Calculated properties

1. m-HfO2, complex of a Sn dopant on a Hf site and a Ta dopant on a Hf site, charge 0, spin 1/2, about C1 symmetry, nucleus: Ta with 7 O at 1.92 to 2.21 Å, part of the defect, 3.45 Å from the atom with the most spin: r2SCAN on HSE06 geometries (remark: transition-metal guests' couplings missed their lab check; this charge is never the stable one; the orbital term is left out, and may be large; the isotropic part lacks core polarization; in a test radical the isotropic part was over 25% off the all-electron value) ¹⁸¹Ta anisotropic hyperfine parameter b (A∥ = a + 2b) 9.84 MHz
2. hydroxylated (0001) surface of α-Al2O3 with a bridging OH density of 15.3 nm⁻², Si atom (in a molecule with no bond to the surface; bonded to N and 3 C) of intact adsorbed SiMe3(NMe2), θ = 0.73 nm⁻²: r2SCAN ΔSCF on r2SCAN+rVV10 geometries (remark: not checked against measurements) E_B(Si 2p3/2) − E_B(Si 2p3/2, Si bonded to N and 3 C in SiMe3(NMe2) gas) -0.59 eV, initial-state contribution to the Si 2p3/2 core-level shift relative to Si bonded to N and 3 C in gaseous SiMe3(NMe2) 0.17 eV, final-state (screening) contribution to the Si 2p3/2 binding-energy shift relative to Si bonded to N and 3 C in gaseous SiMe3(NMe2) -0.76 eV
3. rearranged form of amorphous SiO2 with free OH, after adsorbing 2.8 HCl per nm², reaction HCl(g) → HCl(surface, split or whole), 1.45 nm² cell: HSE06//r2SCAN+rVV10 (remark: not checked against measurements; a rebuilt layer, which a real surface needn't reach; its edge-sharing tetrahedra may be unusually reactive; one patch of a glass that a learned potential made) integral reaction energy at this coverage, averaged from zero coverage -1.10 eV, average reaction energy from 1.4 per nm² to this coverage -0.44 eV
4. Sn (I41/amd), white-tin-type structure, in tension along [001], other stresses relaxed: PBEsol (remark: the same calculation in r2SCAN missed its lab check; in r2SCAN an instability sets in before the peak) theoretical tensile strength, taken at the first true-stress peak 5.06 GPa
5. monoclinic ZrO2 (P21/c), Ge on Zr's site next to Si on Zr's site, charge +1, spin 1/2, about C1 symmetry, nucleus: Ge with 5 O at 1.80 to 1.93 Å, part of the defect, 4.77 Å from the atom with the most spin: DD-PBE0 on HSE06 geometries ⁷³Ge quadrupolar coupling constant -22.7 MHz, Voronoi spin population of the atom 0.000 electrons
6. amorphous GeO2, one NH3 molecule, at one cell's bottleneck, in a ring of 7 Ge and 7 O atoms, centred 1.79 Å from the nearest atom of the undisturbed glass, closest contact H to O 1.69 Å: r2SCAN+rVV10 (remark: a learned potential made the glass; a lower path may be missing) site-to-site jump distance across the barrier 4.3 angstrom, maximum net host-atom displacement Δr_max for the jump 1.2 angstrom, saddle-point energy of that single hop relative to its higher-energy endpoint (lower-precision settings) 1.04 eV, E_TS − E(deeper site) for that single hop at coarser settings 1.23 eV
7. isolated W adatom on Mo(110) under 1.5% biaxial tensile strain: r2SCAN+rVV10 (remark: this method missed its lab check on metal adatoms) energy change on adsorbing an isolated atom on the surface (negative if bound) -6.542 eV
8. 4H-SiC, complex of a P dopant on a C site and the C vacancy, hh configuration (hexagonal C site + hexagonal C site), total magnetic moment 1 μB for q = 0 and 0 μB for q = -1: DD-r2SCAN + one-dimensional multiphonon theory with HSE06 coupling (remark: one charge is never the lowest (negative U); the carrier changes its orbital on the way; from an extrapolated curve; other routes probably dominate; such values missed their lab check badly, and real capture can be far faster) direct nonradiative multiphonon hole capture cross section at room temperature, initial charge state -1 6.5e-23 cm²
9. gallium nitride (GaN), complex of a Be dopant on a Ga site and the N vacancy, charge +1, spin 1/2, about C3v symmetry, nucleus: Ga with 4 N at 1.94 to 1.97 Å, 5.26 Å from the atom with the most spin, mean of 3 alike: PBEsol on HSE06 geometries (remark: this charge is never the stable one; rough, as it's sensitive to the k-mesh; the isotropic part lacks core polarization) isotropic hyperfine parameter a(⁶⁹Ga) 20.4 MHz, axial hyperfine coupling constant b of ⁶⁹Ga (with A∥ = a + 2b) 0.52 MHz
10. gaseous HfCp(OMe), name: (cyclopentadienyl)(methoxo)hafnium: binary-encounter-Bethe (BEB) theory on G0W0 levels//ωB97X-D3(BJ) (remark: not checked against measurements; spin-contaminated) total electron ionization cross section at 50 eV 22.5 Å², total electron ionization cross section at 70 eV 23.2 Å², total electron ionization cross section at 100 eV 22.2 Å², total electron ionization cross section at 200 eV 17.3 Å², total electron ionization cross section at 500 eV 10.1 Å², total electron ionization cross section at 1000 eV 6.09 Å²
11. bare Rh(111), surface Rh atom (bonded to H and 9 Rh; level with the adsorbate-free surface's top heavy atom; one of 3 alike) beside the adsorbed product of the step Et* → CH2=CH2* + H* (earlier: Et is adsorbed alone), coverage 1.01 per nm²: RPBE ΔSCF on r2SCAN+rVV10 geometries (remark: the product may have lower forms) E_B(Rh 3d5/2) (E_F = 0, calibrated to one experimental line) 306.77 eV, XPS chemical shift of Rh 3d5/2 from the substrate component -0.45 eV
12. 6-atom palladium cluster supported on β-Si3N4(10-10) bearing 4.5 NH2 and 4.5 NH per square nanometre, lowest-energy geometry found, no chemical reaction with the support: PBEsol (remark: the same calculation in r2SCAN+rVV10 missed its lab check; an atom lies within the surface) excess energy per atom relative to the bulk metal 1.59 eV, binding energy per atom relative to free atoms (positive = bound) 2.85 eV, fragmentation energy into adsorbed clusters of 4 and 2 atoms 1.98 eV, fragmentation energy into adsorbed clusters of 3 and 3 atoms 2.48 eV